First-principles data

Crystal	Space group	System	Method	Remark	Lowest carrier injection barrier from GaAs calculated with the HSE06 hybrid functional [eV]
MoCdSrBaO₆	No. 148	(0001) face, against: GaAs	band alignment (HSE06, as a correction to r2SCAN+rVV10)	about 0.8 eV more on a face of like energy	0.36